Simulation summary

At the HSE06+D3 level, rhombohedral As2S2Se (R-3m, no. 166) (remark: without LO-TO splitting) shows a top optical phonon of 345 cm-1. According to DFT-HSE06, tetragonal Cu2Si (P4/nmm, no. 129) (in the unit cell of Ni2Si) has a density of states within about 0.2 eV of the Fermi level of 0.224 states/eV per atom. At the r2SCAN-L level, tetragonal CaPdCuGa2 (I-4m2, no. 119) (remark: doubtful: it includes the strain energy of another functional's geometry) shows an energy of formation of -0.50 eV/atom. According to MACE-MPA-0 (machine-learned potential), Cd2Hg2STe3 (R3m) has an energy of formation of -0.31 eV/atom. At the DFT-HSE06 level, orthorhombic Mg2LaPd2 (Fmmm, no. 69) shows a computed band gap of 0.00 eV. At the DFT-PBEsol level, rhombohedral NaFeS3 (R-3, no. 148) (-2% (0001) biaxial strain) shows a lowest optical phonon at the zone centre (negative if imaginary) of 19.55 cm⁻¹. According to DFT (LDA), orthorhombic BaAl2S2Se2 (Cccm, no. 66) (remark: doubtful) has a mean electron mass of 0.63 m_e. At the AK13 level, Ca2ZnO3 (P21/m) (remark: doubtful) shows a hole mass (harmonic mean over directions) of 1.221 m_e. According to DFT-PBEsol, trigonal CdMg5S4Te2 (P3m1, no. 156) has a mean electron mass of 0.22 m_e. At the DFT-HSE06 level, orthorhombic Al3GaPSb3 (Amm2, no. 38) shows a volume of 26.9 Å³/atom. According to EAM (force field), monoclinic CuAuAg4 (C2/m, no. 12) has a volume of 16.2 Å³/atom. According to DFT-r2SCAN, Rb2ZrF4Cl2 (C2/m) (on the lattice of Rb2TiF4Cl2) has a mean distance to the nearest neighbour of 2.300 Å and a mean distance from the Zr site to its 4 nearest neighbours of 1.994 Å. According to DFT (LDA), rhombohedral Mo2SSeTe2 (R3m, no. 160) (-1.2% (0001) biaxial strain) has a volume of 20.8 Å³/atom. According to PET-OMat-S (machine-learned potential), rhombohedral DyY2Si6 (R-3m, no. 166) (remark: without LO-TO splitting) has a top optical phonon of 398 cm-1. At the LAK level, orthorhombic NaTl3Br4 (Cmmm, no. 65) shows an energy of formation of -1.38 eV/atom. At the MS0 level, trigonal Ba3OSe2 (P-3m1, no. 164) shows a mean electron mass of 0.47 m_e. At the DFT-HSE06 level, trigonal LiYAg2P2 (P-3m1, no. 164) shows a density of 5.897 g/cm³, a mean distance to the nearest neighbour of 2.629 Å, a lattice constant a of 4.225 Å, a lattice constant c of 6.803 Å and a mean distance from the Y site to its 6 nearest neighbours of 2.909 Å. According to r2SCAN+rVV10, ZrO2 (P42/nmc) has a computed band gap of 4.57 eV. In the lab, it shows a band gap of 5.8 eV (tetragonal). At the PET-OMat-S (machine-learned potential) level, Ba2ZrMnO6 (Fm-3m) (remark: not the ground state; without LO-TO splitting) shows a top optical phonon of 688 cm-1. According to DFT-PBEsol, tetragonal MgZrNi2 (P4/mmm, no. 123) has a bulk modulus of 97 GPa. According to DFT-r2SCAN, tetragonal ordered Hf0.5Zr1.5P (I4mm, no. 107) has a density of 7.784 g/cm³, a mean distance to the nearest neighbour of 2.696 Å, a lattice constant a of 3.855 Å, a lattice constant c of 14.76 Å and a mean distance from the Zr site to its first shell of neighbours of 2.768 Å. At the GFN1-xTB (tight binding) level, In7PAs4Sb2 (R3m) shows a volume of 29.6 Å³/atom. According to DFT-r2SCAN, YPd2Al (P63/mmc) (at 3 GPa) has a volume of 18.2 Å³/atom. At the revTPSS level, tetragonal Y2PdRh (P4/mmm, no. 123) shows an energy of formation of -0.80 eV/atom.